At the r²SCAN+D3(BJ) level, LaHBr2 (No. 194) shows a lowest optical phonon at the zone centre (negative if imaginary) of 18.08 cm⁻¹.
At the r2SCAN meta-GGA level, InNbO4 (indium niobate) (No. 30) (+1.2% (001) biaxial strain) shows a lowest optical phonon at the zone centre (negative if imaginary) of 125.9 cm⁻¹, a mean electronic relative permittivity of 4.868 and a long-wavelength refractive index (mean over directions) of 2.206.
At the CHGNet 0.3.0 (machine-learned potential) level, Ca2CuO3 (dicalcium cuprate) (No. 71) (+1% (100) biaxial strain) shows a lowest optical phonon at the zone centre (negative if imaginary) of 121.1 cm⁻¹.
According to SevenNet-0 (machine-learned potential), BaNi2Pb2O7 (No. 139) (in the BaNi2Sn2O7 lattice) has a lowest optical phonon at the zone centre (negative if imaginary) of 68.52 cm⁻¹.
At the rVV10 level, orthorhombic copper germanate (-1% (001) biaxial strain) (remark: not the ground state) shows a lowest optical phonon at the zone centre (negative if imaginary) of 60.47 cm⁻¹.
At the HSE06 hybrid DFT level, LiTlHfF6 (No. 149) shows a lowest optical phonon at the zone centre (negative if imaginary) of 41.20 cm⁻¹.
According to HSE06+D3, Bi4Sb2S3 (No. 164) has a lowest optical phonon at the zone centre (negative if imaginary) of -55.83 cm⁻¹.
At the DFT-LDA level, AlB2-type ScZn2 shows a lowest optical phonon at the zone centre (negative if imaginary) of 110.9 cm⁻¹.
At the r2SCAN meta-GGA level, Ca4OS3 (No. 31) shows a lowest optical phonon at the zone centre (negative if imaginary) of 44.20 cm⁻¹.
According to r²SCAN+D3(BJ), HfSSe (P3m1) has a lowest optical phonon at the zone centre (negative if imaginary) of 18.19 cm⁻¹.
At the DFT (PBEsol) level, ordered In0.25Ga0.25Al0.5Sb (No. 156) shows a lowest optical phonon at the zone centre (negative if imaginary) of 30.50 cm⁻¹, a mean lattice thermal conductivity at 300 K of 11.72 W/(m K), a lattice thermal conductivity across the c axis at 300 K of 13.22 W/(m K), a lattice thermal conductivity along the c axis at 300 K of 8.722 W/(m K) and a mean lattice thermal conductivity at 300 K with a single isotope of each element of 11.85 W/(m K).
At the PET-OMAD-S+D3(BJ) (machine-learned potential) level, BaSrCdAs2 (No. 36) shows a lowest optical phonon at the zone centre (negative if imaginary) of 63.02 cm⁻¹, a mean lattice thermal conductivity at 300 K of 1.857 W/(m K) and a mean lattice thermal conductivity at 300 K with a single isotope of each element of 1.863 W/(m K).
According to DFT (PBEsol), Lu10CuAu (I4/mmm) (+2.4% uniaxial strain along [001]) has a lowest optical phonon at the zone centre (negative if imaginary) of 42.28 cm⁻¹.
At the r2SCAN meta-GGA level, CoNi3Ga4Ge4 (No. 121) (-3.6% strain along the [110] axis, no transverse cell relaxation) shows a lowest optical phonon at the zone centre (negative if imaginary) of 96.18 cm⁻¹.
At the DFT (PBEsol) level, ZnSnAs2 (R3m) shows a lowest optical phonon at the zone centre (negative if imaginary) of 44.51 cm⁻¹, a mean lattice thermal conductivity at 300 K of 13.24 W/(m K), a lattice thermal conductivity across the c axis at 300 K of 15.43 W/(m K), a lattice thermal conductivity along the c axis at 300 K of 8.868 W/(m K) and a mean lattice thermal conductivity at 300 K with a single isotope of each element of 13.59 W/(m K). Experiment gives ZnSnAs2 (chalcopyrite, I-42d) a thermal conductivity of 15 W/(m K) (300 K).
At the HSEsol level, ZrAuAl (No. 194) (uniaxial [11-20] strain of +1.5%) shows a lowest optical phonon at the zone centre (negative if imaginary) of -117.4 cm⁻¹.